DFT results

Within r²SCAN+rVV10//rev-vdW-DF2, an adlayer of PF3 on Ni/Si-terminated NiSi(010) (axes b < a < c) (1.16 nm² cell) (remark: not checked against measurements) is found to have a mean energy of adsorption per adsorbed species at 0.9 nm⁻² (more negative = stronger binding, zero = unbound) of -1.32 eV, a mean energy of adsorption per adsorbed species at 1.7 nm⁻² (more negative = stronger binding, zero = unbound) of -1.34 eV, a mean energy of adsorption per adsorbed species at 2.6 nm⁻² (more negative = stronger binding, zero = unbound) of -1.36 eV, a mean energy of adsorption per adsorbed species at 3.5 nm⁻² (more negative = stronger binding, zero = unbound) of -1.38 eV and a mean energy of adsorption per adsorbed species at 6.1 nm⁻² (more negative = stronger binding, zero = unbound) of -1.12 eV.
Within r²SCAN+rVV10//rev-vdW-DF2, the reaction CH3* → CH2* + H* on Si-terminated C49-TiSi2(021) (axes a < c < b) (remark: the same calculation in rev-vdW-DF2 missed its lab check) is found to have an activation barrier relative to the adsorbed reactant of 1.00 eV.
a vacant O site with NH introduced, near the interface of amorphous HfO2 on amorphous In2O3 (distance from interface 1 into the amorphous In2O3: 2.4 Å) was studied in DFT-HSE06 (remark: one site in one model), where its net magnetic moment (spin only) in charge state 0 equals 0.00 Bohr magnetons.
Within r²SCAN+rVV10, rhodium cluster (n = 3) on a bare TiC(100) substrate (lowest-energy structure lying parallel to the surface) is found to have a minimum intra-cluster Rh-Rh bond length of 2.58 Å, a minimum distance to surface C atoms of 1.85 Å, an overall charge state of the cluster from Bader charge analysis of -0.76 e, a cluster net spin magnetic moment from Hirshfeld analysis of 0.0 Bohr magnetons and a metal–support adhesion energy of the whole cluster, with the free cluster held in its adsorbed shape (positive if bound) of 10.26 eV.
The initial uptake of pentakis(dimethylamido)tantalum after the inhibitor (dimethylamino)trimethylsilane (100 Pa; a layer with a one-molecule gap in each cell wherever it stays, which leaves SiOCH with none) on pristine W(110) against a methylated amorphous SiO2 model of SiOCH bearing 2.8 Si-CH3 and 1.4 OH groups per nm² (10 Pa precursor partial pressure) was studied in transition-state theory on rev-vdW-DF2//r²SCAN+rVV10 (no better than guessing on published processes) (remark: this method missed its lab check on sticking probabilities; first steps on ideal surfaces, not a film's selectivity; one patch of a glass that a learned potential made; the limits are for a further step that takes 1 s or no time; the slab may have a lower form; this approach missed its lab check on selectivity; uptake on W(110) is rough), where its lower bound on the base-10 logarithm of the uptake rate on W(110) relative to SiOCH at 150 °C equals -11.4, its lower bound on the base-10 logarithm of the uptake rate on W(110) relative to SiOCH at 250 °C equals -13.5, its lower bound on the base-10 logarithm of the uptake rate on W(110) relative to SiOCH at 350 °C equals -14.7, its log10(uptake rate on W(110) / uptake rate on SiOCH) at 150 °C, upper limit equals -8.9, its log10(uptake rate on W(110) / uptake rate on SiOCH) at 250 °C, upper limit equals -9.1 and its log10(uptake rate on W(110) / uptake rate on SiOCH) at 350 °C, upper limit equals -9.1.
Within LAK on r²SCAN geometries, an O atom (bonded to 2 In and 1 Zn at 1.86 to 2.12 Å) in amorphous In-Ga-Zn oxide (In:Ga:Zn = 2:1:1) (defect-free, quenched sample 6) (remark: such values missed their lab check; a learned potential made the glass) is found to have an electric quadrupole coupling constant C_Q of the O-17 nucleus of 2.79 MHz.
Within r²SCAN+rVV10//rev-vdW-DF2, gaseous CdI2 in the saturated vapor over solid CdI2 (layered structure, space group P-3m1, 1 formula unit per primitive cell) (remark: the same calculation in rev-vdW-DF2 missed its lab check on differences between like compounds; melting and decomposition are ignored) is found to have a mol. frac. at temp. where VP is 1 Torr of 0.98.
Ir(acac)2(ad) → Ir(CH3C(O)CC(CH3)O)(acac)(ad) + H(ad) on the (111) face of iridium (acac: acetylacetonate) was studied in harmonic transition-state theory on rev-vdW-DF2 (remark: this method missed its lab check on barriers), where its log10 of the forward rate constant in s⁻¹ at 200 °C equals 8.1, its log10 of the forward rate constant in s⁻¹ at 300 °C equals 8.8, its log10 of the forward rate constant in s⁻¹ at 400 °C equals 9.3 and its lg(k_rev/s⁻¹) at 300 °C, site-normalised, unit coverages equals 1.0.
Within DD-r²SCAN, an oxygen monovacancy in alpha-Al2O3 (R-3c, #167) (lowest formation energy configuration for each q) (remark: not checked against measurements) is found to have a lowest principal value of the force dipole tensor at defect charge q = 0 (positive when it dilates the crystal) of -3.8 eV, a second-largest principal component of the elastic dipole tensor for charge state 0 (positive if the defect expands the lattice) of -1.2 eV and a largest eigenvalue of the defect force-dipole tensor at charge 0 (positive when the defect expands the lattice) of -0.4 eV.
Within DD-PBE0 on HSE06 geometries, C on Si's site next to Sb on Si's site in diamond cubic Si (Fd-3m) (charge 0, spin 1/2, about C3v symmetry, nucleus: Sb with 3 Si at 2.57 to 2.58 Å and 1 C at 2.58 Å, part of the defect, 2.58 Å from the atom with the most spin) is found to have an e²qQ/h for ¹²¹Sb of -127 MHz and a net unpaired spin inside the atomic Voronoi polyhedron of 0.129 electrons.
Within PBE0-D3(BJ), the gas-phase reaction InH3(NMe3) → InH3 + NMe3 (remark: this method missed its lab check) is found to have a BDE at 298 K of 86.9 kJ/mol and an entropy of reaction, ΔS_rxn (T = 298 K, P = 1 bar) of 142 J/(mol K).
An ordered alloy with Sc on 1 of 4 Al sites in AlN (P63mc) (wurtzite structure, neutral Al3ScN4 cell of symmetry P3m1, Sc fills whole (0001) planes, in shear on (10-10) along [-12-10], other stresses relaxed) was studied in DFT-r2SCAN (remark: on a k-mesh that may miss the band edges), where its calculated Eg at a shear strain of 17.5% (highest filled to lowest empty state, 0 if the solute contributes carriers) equals 3.43 eV, its calculated Eg at a shear strain of 21% (highest filled to lowest empty state, 0 if the solute contributes carriers) equals 3.40 eV, its calculated Eg at a shear strain of 22.8% (highest filled to lowest empty state, 0 if the solute contributes carriers) equals 3.40 eV and its calculated Eg at a shear strain of 24.5% (highest filled to lowest empty state, 0 if the solute contributes carriers) equals 3.40 eV.
Within DFT-r2SCAN, a Si dangling bond (backed by two Si and one O) with added F near the interface of HfO2/SiO2 on Si(001) (0.5 Å into the silicon from its lower (001) interface with SiO2 (interface 4)) (remark: one site in one model; shallow levels aren't counted; a lower structure may be missing) is found to have a stable defect charge state q from VBM to CBM of Si of 0.00 e.
Within CCSD(T)//ωB97X-D3(BJ), gaseous TaClBr2 (name: dibromochlorotantalum) (remark: not checked against measurements) is found to have a vertical detachment energy of the anion of 1.85 eV.
Within DFT-r2SCAN, a Ga atom (bonded to 4 O; 3.96 Å from the defect) at an O vacancy holding one H (charge +1; as H on metal; the missing O was bonded to 1 In, 1 Ga and 1 Zn; nearest metals Zn at 1.8 Å, In at 2.2 Å, Ga at 2.7 Å, Zn at 3.3 Å and Zn at 3.7 Å) in a-InGaZnO (In:Ga:Zn = 1:3:2) (remark: such values missed their lab check; a learned potential made the glass) is found to have a quadrupole interaction constant C_Q of the ⁷¹Ga nucleus of -21.7 MHz and a quadrupolar asymmetry of 0.59.
Al–N bond cleavage in Al(OH)2(H2O)-NHAl(OH)2(H2O) (a cluster model of AlN) by HF2⁻ in aqueous solution (3 additional explicit H₂O, etchant at 1 mol L⁻¹, path starting with binding of the new group at the metal center) was studied in ωB97M-V/C-PCM//B3LYP-D4 (remark: this method missed its lab check; includes the metal's uptake of water; the metal may hold too few waters; forms with a further bridge, which can be much lower, were left out), where its G_rel of the product complex (25 °C, reference: infinitely separated reactants) equals -110.0 kJ/mol.